Computed values

formula  system  method  remark  result
unsupported 7-cation-layer (001) slab cleaved from ferroelectric o-HfO2 (Pca21)  polar axis c, bare, faces named by its polarization as cut  r2SCAN+rVV10  not checked against measurements; the film left that phase as it relaxed, and what it became depends on the search  mean M–(μ_2-O) bond distance on the face with positive bound charge 2.03 angstrom; mean Bader partial charge on oxygen atoms bridging 2 cations at the face toward which the polarization points -1.28 e; mean M–(μ_3-O) bond distance on the face with positive bound charge 2.04 angstrom; mean Bader partial charge on oxygen atoms bridging 3 cations at the face toward which the polarization points -1.27 e; mean M–(μ_4-O) bond distance on the face with positive bound charge 2.23 angstrom; mean Bader partial charge on oxygen atoms bridging 4 cations at the face toward which the polarization points -1.36 e
the reaction CF3CO* → CF2CO* + F* on Ru(0001)  -  rev-vdW-DF2  not checked against measurements  reaction energy for separately adsorbed reactants and products -0.47 eV
H2O adsorbate on a substrate-free MoS2 monolayer  coverage 0.72 per nm², intact  r2SCAN+rVV10  -  Bader charge on the adsorbate (net, positive for electron loss) 0.00 e; vacuum level shift ΔE_vac due to adsorption 0.23 eV
SiO2 on the (110) surface of Si0.75Ge0.25 constrained in plane to the silicon lattice  Si atom (bonded to 4 O at 1.60 to 1.63 Å; 5.0 Å into the amorphous SiO2 from the interface) in a stack  r2SCAN ΔSCF on HSE06 geometries  atoms' shifts narrowly missed their lab check; one small model of the interface; the frozen core made Si's shifts 12% too large in test molecules; includes this model's interface dipole  Si 2p binding energy shift relative to the average inside the Si0.75Ge0.25 layer 4.18 eV
gaseous MoSF2⁺  doublet, cation of: difluorosulfidomolybdenum  ωB97X-D3(BJ)  -  net Hirshfeld charge on the Mo atom 1.10 e; net Hirshfeld charge on the S atom 0.16 e; q_Hirshfeld per F atom -0.13 e; net Hirshfeld spin population at the Mo site 1.05; net Hirshfeld spin population at the S site -0.10; Hirshfeld atomic spin population of each F 0.03
amorphous indium gallium oxide (In:Ga = 2:1 in atomic ratio) with interstitial fluorine  at a site where it rests at charge -1 as a fluoride ion, with F bonded to Ga at 1.98 Å, In at 2.30 Å, Fermi level at the conduction band minimum, against ½F2  DD-PBE0  a learned potential made the glass; not checked against measurements; one site in one model  formation energy in charge state -1 -3.28 eV
vacancy-compensated Ba-doped Hf0.5Zr0.5O2 (monoclinic, P21/c) with 6.25% Ba on cation sites and 3.12% vacancies on O sites  clamped to the polar phase's (001) plane at -2% biaxial strain, in its own lowest orientation, one quasi-random Hf15Zr15Ba2O62 cell  r2SCAN  not checked against measurements  direction-averaged clamped-strain static permittivity 18.5; strain-clamped static relative permittivity normal to the film, longest cell axis out of plane and unique twofold axis in plane 16.6; direction-averaged optical permittivity 4.71; smallest eigenvalue of the static εr tensor at zero strain change 15.8; second-largest principal static permittivity at constant strain 19.8; greatest principal value of the static relative permittivity tensor at zero strain change 20.0
amorphous In-Ga-Zn oxide (In:Ga:Zn = 2:1:2)  In atom (bonded to 6 O; 3.34 Å from the defect) at an O vacancy holding one H (charge -1; as H on metal; the missing O was bonded to 3 In and 1 Ga; nearest metals Ga at 1.6 Å, In at 2.2 Å, In at 2.4 Å, In at 2.5 Å and Ga at 3.4 Å)  r2SCAN  such values missed their lab check, which had only other elements; a learned potential made the glass; the structure isn't a minimum in HSE06; it may ionize in a larger cell; metals trap two of the electrons, and in HSE06 such forms are almost never as stable as charge +1  C_Q(¹¹⁵In) -65 MHz; EFG tensor asymmetry 0.85
the gas-phase reaction Al(SiCl3)Cl2 → AlCl2 + SiCl3  -  a collision-limit estimate on r2SCAN-D4//PBE0-D3(BJ)  not checked against measurements  upper-bound log10 k(p→∞) at 200 °C, with k in s⁻¹ -10.8; upper-bound log10 k(p→∞) at 300 °C, with k in s⁻¹ -5.7; upper-bound log10 k(p→∞) at 400 °C, with k in s⁻¹ -2.1
NH2/OH/NH-terminated amorphous Si2N2O (1.7, 3.4 and 3.4 groups/nm², respectively)  band of the Si-N stretch of NH2 bonded to Si (mixed with the motion of the slab's own bonds; antisymmetric Si-N stretch of NH bonded to two Si; 3 modes per cell), 1.2 nm² cell  rev-vdW-DF2  one small patch, and a learned potential made the glass  average length of the bonds undergoing the stretching vibration 1.715 angstrom
α-quartz silicon(IV) oxide  Au substitutional on Si (Au_Si), charge -2, spin 1/2, about C1 symmetry, nucleus: O with 2 Si at 1.59 to 1.64 Å, 4.73 Å from the atom with the most spin  PBEsol on HSE06 geometries  -  ¹⁷O A_iso -9.34 MHz; ¹⁷O anisotropic hfi parameter (A∥ − a)/2 -1.21 MHz; quadrupolar coupling constant χ of oxygen-17 -5.05 MHz; Voronoi atomic spin population ρ 0.008 electrons
clean (100) surface of TiN  tricarbonyl(2,3-dimethylbutadiene)ruthenium adsorbed on a full inhibitor layer of butanethiol (bound by BuSH → C4H9S* + ½ H2; 5.6 per nm²), 1.78 nm² cell, gas at 10 Pa  transition-state theory on r2SCAN+rVV10  not checked against measurements; its electronic state is in doubt; the reference layer relaxed to a lower form; with estimated vibrations  log10 θeq of the intact molecule at 250 °C, neglecting reactions -11.0